Calculated properties

Calculations on the point defect V_S^{0} (6-fold site) in tetragonal barium hafnium sulfide [No. 140] (30-atom cell) with PBEsol (remark: doubtful: the moment doesn't fit the electron count, so bands are partly filled on this k-mesh) yield a total spin moment ms of the cell of 0.706 μB and a maximum atom-resolved spin moment of 0.074 μB. With PBE+D3(BJ), we obtain for the point defect V_Zn^{0} in stannite-type InZn2CuSe4 (32-atom cell, from the pure elements) (remark: doubtful: it includes the strain energy of another functional's geometry) an E_f of 2.25 eV. With PBE, we obtain for the (100) surface of TiPtGe2 [Pmn21] (3.7 Å film) an electron affinity χ of 4.16 eV. Calculations on monoclinic copper metasilicate [No. 8] with PBE+D3 (remark: doubtful: it includes the strain energy of another functional's geometry) yield a formation energy of -1.65 eV atom⁻¹. With LDA, we obtain for the (110) surface of chalcopyrite ZnGeP2 [I-42d] (7.7 Å film) an E_vac − E_VBM of 5.33 eV. Calculations on the (11-20) surface plane of rhombohedral Al4AgCo [No. 166] (8.3 Å film) with AM05 yield a computed band gap Eg of 0.00 eV. With PBE+D3(BJ), we obtain for a nanosheet of trigonal HfSeTe [No. 156] (4 layers) a mean nearest-neighbour (NN) spacing of 2.736 Å, a thickness d from the bottommost to the topmost atom of 22.54 Å and a mean layer spacing of 6.383 Å. Calculations on the (010) surface plane of monoclinic ordered NaBiS1.5Te0.5 [No. 8] (4.2 Å film) with LDA (remark: doubtful: it includes the strain energy of another functional's geometry) yield a surface energy per unit area of 0.37 J m⁻². With PBEsol, we obtain for the (010) surface of FeCoB2 [Pmc21] (7.8 Å film) a total magnetic moment per atom of 0.47 μ_B/atom. Calculations on rhombohedral Ti2PbBaO6 [No. 160] with optB88-vdW (remark: doubtful: the cell and its end members may not have kept one structure) yield a ΔH_mix relative to BaTiO3 (R3m) and PbTiO3 (R3m) of 0.520 meV atom⁻¹. Calculations on the point defect Te_Sb (site 2 of 5) in monoclinic Ga4In2PSb5 [No. 6] (1 in 10) with PBEsol yield a DOS near EF (about ±0.4 eV) of 0.120 states/eV per atom. Calculations on the (100) surface of ZrPtGe2 [Pmn21] (8.2 Å film) with PBE yield a mean nearest-neighbour (NN) spacing of 2.616 Å, a slab thickness between the outermost nuclei of 6.582 Å and a smallest interatomic separation of 2.492 Å. Calculations on the point defect Al_Si (next to 6 Co, 1 Ni and 6 Si) in rhombohedral NiCo3Si4 [No. 146] (12.5% Al) with r2SCAN yield a DOS near EF (about ±0.4 eV) of 0.279 states/eV per atom. With r2SCAN, we obtain for the (001) surface plane of cubic sodium hexafluorobismuthate [No. 225] (4.3 Å film) a surface energy per unit area of 0.12 J m⁻². Calculations on Hg substituting for Na in ilmenite NaBiO3 [R-3] (1 in 6) with PBE yield a unit cell dimension a of 5.731 Å, a lattice constant c of 16.15 Å, a mean dopant–neighbour distance over the 6 closest atoms of 2.457 Å and an atomic volume change ΔΩ/Ω0 of 1.239 %. Calculations on monoclinic PdSeS [No. 14] with rev-vdW-DF2 yield a unit cell dimension a of 5.757 Å, a b-axis lattice constant of 7.392 Å and a lattice constant c of 5.686 Å.